Computed values

1. single Ca atom on freestanding monolayer 1H-MoSe2 with a V_Mo defect: rev-vdW-DF2 on r2SCAN+rVV10 geometries (remark: not checked against measurements; leaving the opening costs more) ΔE‡ for passage through the sheet from the most stable site 2.16 eV
2. clean monoclinic WO3(001) surface, recoil ejection of O from the surface, PKA: outermost O with 1 O–W bond to the surface, E_PKA = 8.301 eV, direction: outward normal, cell: 1.08 nm², temperature: 0 K, one trajectory: r2SCAN molecular dynamics m(O) within the atomic spheres at t = 5.83 fs 0.00 μB, m(O) within the atomic spheres at t = 14.12 fs 1.06 μB, m(O) within the atomic spheres at t = 26.5 fs 1.33 μB, m(O) within the atomic spheres at t = 43.75 fs 1.50 μB
3. amorphous indium gallium zinc oxide with an atomic ratio of In:Ga:Zn = 1:1:4, Zn atom (bonded to 4 O at 1.96 to 2.00 Å), undefected host, quenched structure no. 6: LAK on r2SCAN geometries (remark: such values missed their lab check; a learned potential made the glass) C_Q(⁶⁷Zn) -19.1 MHz
4. α-quartz silicon(IV) oxide, nearest-neighbor Sn_Si–Ga_Si pair, charge 0, spin 1/2, about C1 symmetry, nucleus: Ga with 4 O at 1.75 to 1.98 Å, part of the defect, 1.98 Å from the atom with the most spin: PBEsol on HSE06 geometries (remark: the isotropic part lacks core polarization) isotropic hf interaction constant a of ⁶⁹Ga -64.3 MHz, b(⁶⁹Ga) (axial hf term, A∥ = a + 2b) -1.82 MHz
5. the reaction Ni(CH2CHCH2)(Cp)* → Ni(CH2CCH2)(Cp)* + H* on Si-terminated NiSi2(111) precovered with 7.8 Cl per nm², 1.15 nm² cell: harmonic transition-state theory on optB88-vdW//rev-vdW-DF2 (remark: the same calculation in rev-vdW-DF2 missed its lab check on clean surfaces' barriers; the surface itself rearranges; the layer rearranges into a higher form than its reference, and a lower one may exist; may be too fast, as any rise to the separated fragments isn't counted) log10(k_1/s⁻¹), forward step, T = 200 °C -19.2, log10(k_1/s⁻¹), forward step, T = 300 °C -13.8, log10(k_1/s⁻¹), forward step, T = 400 °C -9.9, base-10 logarithm of the reaction probability per incident gas molecule at 300 °C, if not blocked by the layer -23.8
6. hydrogenated amorphous silicon, with 10% H (modelled as H12Si108), one Kr atom, at one cell's bottleneck, in a ring of 8 Si atoms, centred 2.17 Å from the nearest atom of the undisturbed glass, closest contact Kr to Si 2.82 Å: rev-vdW-DF2 on r2SCAN+rVV10 geometries (remark: not checked against measurements; a learned potential made the glass; bonds of the glass change; a lower path may be missing) activation energy for permeation, from the gas phase to the top of the easiest path through the glass 5.13 eV, percolation barrier for diffusion through the glass, measured from the deepest site 5.26 eV
7. gas-phase protolysis of SiH2(N(CH3)2)(OCH3) with CH3OH to SiH(N(CH3)2)(OCH3)2 + H2: PW6B95-D3(BJ)//ωB97X-D3(BJ) molar reaction enthalpy Δ_rH at T = 298 K -108.4 kJ/mol
8. β-Si3N4(0001) with 6.0 NH2 and 6.0 NH per nm², etch step (*N)2(*NH)SiH + HF(g) + H2O(g) → (*N)2SiHF···*NH2 + H2O(g) (HF adding across the Si-N back bond (to *NH), with H2O as the proton's relay), 1.50 nm² cell: transition-state theory on HSE06-D3(BJ)//r2SCAN+rVV10 with a ωB97M-V cluster correction (remark: r2SCAN+rVV10 missed its lab check on barriers; the products lie above the transition state) log10 of the elementary-step rate constant in s⁻¹ from the adsorbed state at T = 25 °C -7.9, log10 of the elementary-step rate constant in s⁻¹ from the adsorbed state at T = 250 °C 0.8, log10 of the elementary-step rate constant in s⁻¹ from the adsorbed state at T = 600 °C 5.4
9. TiC/Hf0.5Zr0.5O2/TiC capacitor (polar Pca2_1 (001) film, (110) electrodes, short-circuited), 8 cation planes thick, ordered alloy, rock-salt TiC strained to fit the film, single domain, polarization counted from cubic fluorite, at the interface that the polarization points toward: r2SCAN+rVV10 (remark: not checked against measurements; an electrode reconstructed; an interface reacted; the film reconstructed here) interplanar distance from the film's interfacial cation layer to the nearest electrode plane 2.00 Å, intralayer buckling of the electrode's 1st layer 1.37 Å, QTAIM charge per unit area on the closer half of the electrode 0.28 e/nm², Bader atomic charge averaged over the film's outermost O atoms -1.33 e, furthest extent of the film's oxygen beyond its last cation layer towards the electrode 2.14 Å
10. CH2CCHC on C/Ir(111) at an C precoverage of 3.9 atoms/nm², lateral cell area: 1.03 nm²: RPBE//rev-vdW-DF2 (remark: the same calculation in rev-vdW-DF2 missed its lab check on clean surfaces; the search may have missed a lower arrangement of the layer) formation energy with CH4(g) and H2(g) as reference states 5.96 eV, ΔΔE_ads vs. clean surface (positive = weaker binding) 0.91 eV
11. Cu(111) (clean surface), O atom (bonded to C and Si, and to Cu of the surface; one of 2 alike) of intact adsorbed Si(OMe)4, surface concentration Γ = 1.14 nm⁻²: r2SCAN ΔSCF on r2SCAN+rVV10 geometries (remark: its lab check passed, but had no case like this) O 1s core-level binding energy relative to E_F (calibrated against one experimental peak) 532.97 eV
12. clean AlN(11-20), reaction CBr4(g) → CBr3* + Br* (dissociative adsorption; CBr3 goes to the N atom and Br to the Al atom) at two bonded surface atoms (bare Al and bare N), 1.07 nm² cell: RPBE//r2SCAN+rVV10 (remark: not checked against measurements) energy of adsorption of the unreacted species (exothermic taken as negative) 0.08 eV, energy change on forming the product from the separated reactants -1.75 eV
13. oxidative addition RuCl2(CO)2(g) + HI(g) → RuHCl2I(CO)2(g): ωB97X-D3(BJ) Hirshfeld charge at the Ru center of the product 0.33 e
14. Re (space group P63/mmc), Mn migration by the vacancy mechanism, on Re's site, paired with a vacancy of Re: PBEsol on r2SCAN geometries m_Mn, lowest-energy state 1.53 μB
15. tungsten monocarbide (space group P-6m2, No. 187), P at a vacancy trap on the W sublattice, P with 3 C and 1 W neighbors: r²SCAN partial charge on phosphorus from Bader analysis 0.90 e, P Bader volume 10.7 Å³
16. diamond cubic Si (space group Fd-3m), S on Si's site next to interstitial F, charge 0, C1 but nearly Cs symmetry: PBEsol at r2SCAN's lattice bond length r(F–Si) at the defect centre (64-site cell, one-point Brillouin-zone sampling) 1.648 Å, ⟨d(S–Si)⟩ (defect S, 3 neighbors, 64-site cell, 1 k-point) 2.313 Å
17. H loss from Si3H8* to give SiH3SiHSiH3* and H* on the Si-terminated (110) facet of Mo3Si already carrying 17.0 O adatoms per nm², lateral cell area: 1.35 nm²: optB88-vdW//rev-vdW-DF2 (remark: the same calculation in rev-vdW-DF2 missed its lab check on clean surfaces' barriers; the layer has a lower arrangement that the search missed; the saddle has no imaginary mode on a rigid slab; the surface itself rearranges; counts from the reactant's rearranged layer; the top may be too high, as its layer is in a higher form than the reactant's; the search may have missed a lower arrangement of the layer; may include a further rebuilding of the surface) transition-state energy relative to the gas-phase reactant 0.67 eV
18. bilayer of H-WSeTe (Se-W-Te from the bottom) in AbA CbC stacking, stacking sequence read from the bottom up, capital letters denote anions: r2SCAN+rVV10 (remark: not checked against measurements) energy measured from that of the AbA BaB registry 30.21 meV per unit cell, out-of-plane potential difference (top minus bottom, in vacuum) 1362.0 mV, electron transfer between the layers (positive when the upper layer gains electrons) 4.19 ×10¹² cm⁻²
19. ZnF2(110) with one added ZnF2 unit, reaction Zn* + 2 F* + 2 CH3OH(g) → Zn(OCH3)2(g) + 2 HF(g) at the added Zn atom (originally bonded to 5 F), 1.65 nm² cell: rev-vdW-DF2//r2SCAN+rVV10 (remark: r2SCAN+rVV10 missed its lab check on which materials etch) energy change of the overall reaction per etched atom 2.50 eV
20. CH3CHCH2* → CH3CHCH* + H* on η2-CuAl(001) (Al/Cu-terminated, axis convention b < c < a): rev-vdW-DF2 (remark: not checked against measurements) surface reaction energy ΔE, each adsorbate in its own cell 0.72 eV
21. InAlP2:Sn (P-4m2, 12.5% of In sites, [Sn] = 1.4×10²¹ cm⁻³), non-SOC calculation, ordered alloy host at its undoped r2SCAN lattice constants, periodic neutral impurity array: HSE06 on r2SCAN geometries (remark: this method missed its lab check) theoretical ΔE_g (undoped host, same electron density, jellium background) -0.070 eV
22. HCOOH* decomposition to CHOH* and O* on the (110) face of molybdenum carrying 2.3 acetylacetonate groups per square nanometer, 1.75 nm² cell, acac: acetylacetonate: harmonic transition-state theory on rev-vdW-DF2 (remark: this method missed its lab check on clean surfaces' barriers; the layer has a lower arrangement that the search missed) log10(k_1/s⁻¹), forward step, T = 200 °C 11.8, log10(k_1/s⁻¹), forward step, T = 300 °C 12.0, log10(k_1/s⁻¹), forward step, T = 400 °C 12.2, lg(k_rev/s⁻¹) at 300 °C, site-normalised, unit coverages -1.9
23. bare (010)-oriented β-Ga2O3 surface, surface Ga atom (bonded to 4 O; level with the adsorbate-free surface's top heavy atom; one of 2 alike) beside intact adsorbed acetic acid, surface concentration Γ = 0.73 nm⁻²: PBEsol ΔSCF on r2SCAN+rVV10 geometries (remark: its lab check passed, but had no case like this; the surface is metastable, as it has a lower form; its calibration, in a metal, may not carry over; at best metastable, as a reacted form is lower; a bond of the surface opens) binding energy E_b of the gallium 2p3/2 level with respect to the vacuum level of the surface without adsorbates (calibrated to one measured line) 1122.95 eV
24. tetragonal SrTiO3 (space group I4/mcm), Rh on Ti's site, charge +1, spin 1, about C1 symmetry, nucleus: Rh with 6 O at 1.86 to 1.99 Å, part of the defect and with the most spin: HSE06 (remark: some of the distortion may be the host's own) spin-up minus spin-down electron count in the atom's Voronoi cell 1.146 electrons, net s-electron spin within the atom's projector augmented-wave sphere 0.004 electrons, d-orbital spin population in the atom's PAW sphere 1.146 electrons, f-orbital spin population in the atom's PAW sphere -0.001 electrons
25. amorphous indium gallium zinc oxide with an atomic ratio of In:Ga:Zn = 3:1:1, Zn atom (bonded to 4 O at 1.92 to 1.97 Å), undefected host, quenched structure no. 5: r2SCAN with semicore states (remark: such values missed their lab check; a learned potential made the glass; the sign means little, as η is near 1) C_Q(⁶⁷Zn) -8.0 MHz
26. gaseous CrO2(OH)(OiPr), name: hydroxo(isopropoxo)dioxochromium: B2GP-PLYP-D3(BJ)//ωB97X-D3(BJ) (remark: not checked against measurements; the double hybrid and the other functionals disagree) vertical electron affinity 0.46 eV
27. gas-phase dissociative ionization e⁻ + V(NtBu)Br3 → VBr3 + NtBu⁺ (rearranged) + 2 e⁻: B2GP-PLYP-D3(BJ)//ωB97X-D3(BJ) (remark: not checked against measurements; the double hybrid and the other functionals disagree; an electronic state is unsure) thermochemical threshold at 0 K 11.53 eV
28. wurtzite GaN (space group P63mc), Os on Ga's site, charge +3, spin 1, about C3v symmetry, nucleus: Os with 4 N at 1.86 to 1.88 Å, part of the defect and with the most spin: r2SCAN on HSE06 geometries (remark: transition-metal guests' couplings missed their lab check; the orbital term is left out, and may be large; the isotropic part lacks core polarization; in a test radical the isotropic part was over 25% off the all-electron value) axial part b of the ¹⁸⁹Os hyperfine interaction (A∥ = a_iso + 2b) 4.77 MHz
29. Al2O3 on GaN(0001), Al atom (bonded to 1 H at 1.61 Å and 3 O at 1.71 to 1.80 Å; bonded to the added H; 4.3 Å into the amorphous Al2O3 from the interface at the Ga face (0001) of GaN) at interstitial H (charge -1; 3.3 Å into the amorphous Al2O3 from the interface at the Ga face (0001) of GaN) in a stack: HSE06 ΔSCF (remark: atoms' shifts narrowly missed their lab check; one small model of the interface; the glass has partly ordered; includes a wider rearrangement of the stack; the frozen core made Al's shifts 12% off in test molecules) ΔE_B(Al 2p) referenced to the average line position inside the a-Al2O3 layer without the defect -0.16 eV
30. Pt at the coincidence interface of Mo(110) with O-terminated α-quartz SiO2(0001), one solute atom per 1.19 nm², matched at 17:6 surface cells, rotated by 4.7°, SiO2 strained by -0.9% and -4.3%: RPBE (remark: not checked against measurements; an idealized interface, with no sites tried inside the SiO2; the partner has distorted) minimum segregation energy over all sites, relative to a substitutional site in bulk Mo (negative if bound) -1.07 eV
31. amorphous indium gallium zinc oxide with an atomic ratio of In:Ga:Zn = 2:1:3, O atom (bonded to 2 In, 1 Ga and 1 Zn at 1.85 to 2.35 Å), undefected host, quenched structure no. 4: LAK on r2SCAN geometries (remark: such values missed their lab check; a learned potential made the glass) ¹⁷O QCC (C_Q) 2.85 MHz
32. Ga in place of Si near the interface of amorphous SiO2 atop amorphous InGaZnO4 in model 2, 0.6 Å from interface 1 in a-SiO2, coordinated by 4 O: HSE06 (remark: one site in one model; this method missed its lab check) one third of the trace of the 17O hyperfine tensor A, atom with the most spin, charge state 0 -64.8 MHz